Calculated properties

Fe2 H1 K1 Mn4 O12 (space group C2/m) by r2SCAN+U -> volume per atom 10.6 Å³/atom
Mo1 N1 Zr1 (space group P4/nmm) by r2SCAN -> volume per atom 13.5 Å³/atom